Calculated properties

Compound	Space group	Theory	Remark	Result
ClF2In3	P213	r2SCAN	-	calculated E_g^dir 2.17 eV; calculated band gap with SOC 2.09 eV
CoV2W	P4/mmm	r2SCAN	-	net magnetic moment μ 0.3 μB per atom
R-3m CdCl2(0001) on F-43m CdTe(100), fit 2	-	r2SCAN+rVV10	-	ideal work of separation 0.185 J/m²; shortest nearest-neighbour distance across the interface 3.25 Å; interface dipole -0.232 eV
I4/mmm In(001) on P-4m2 HgCdTe2(001) [zincblende (100)]	-	r2SCAN+rVV10	this method failed a lab check: work of separation	ideal work of separation 0.424 J/m²
film of Pd7Se4 (110) on Cu2ZnGeSe4 (101)	-	r2SCAN+rVV10 with HSE06 band edges	this method failed a lab check: a barrier's change between two metals on one substrate	Φ_Bn 0.311 eV; Φ_Bp 0.485 eV
ZnSe (110) deposited on rhombohedral BaTiO3 (11-20), fit 2	-	r2SCAN+rVV10	-	ideal work of separation 0.753 J/m²; shortest nearest-neighbour distance across the interface 1.95 Å; interface dipole 1.01 eV
Al2OSc6	Fm-3m	r2SCAN	the crystal is unstable	energy released on reaction with solid magnesium 0.23 eV per Mg atom
Te (10-10) deposited on LiNbO3 (11-20)	-	r2SCAN+rVV10	-	ideal work of separation 0.275 J/m²; shortest nearest-neighbour distance across the interface 2.75 Å; interface dipole -0.557 eV
P63/mmc Os(0001) on F-43m BAs(110)	-	r2SCAN+rVV10	this method failed a lab check: work of separation	ideal work of separation 3.06 J/m²
Si1−xGex (x = 0.96875)/Si1−xSnx (x = 0.125) interface, strained to Si0.375Ge0.625 (001)	-	HSE06 + spin-orbit coupling	-	barrier height for electrons going from Si0.03125Ge0.96875 to Si0.875Sn0.125 -0.422 eV; barrier height for holes going from Si0.03125Ge0.96875 to Si0.875Sn0.125 0.523 eV; calculated bandgap of Si0.03125Ge0.96875 0.729 eV; calculated bandgap of Si0.875Sn0.125 0.830 eV
Fm-3m KCl(110) on P21/c As2Se3(010)	-	r2SCAN+rVV10	-	ideal work of separation 0.256 J/m²; shortest nearest-neighbour distance across the interface 3.29 Å; interface dipole -0.252 eV
O16PbSn3Zn8	P2	derived from HSE06 and from an estimate of the branch point (r2SCAN)	-	shifted CNL position E_CNL − E_C 0.52 eV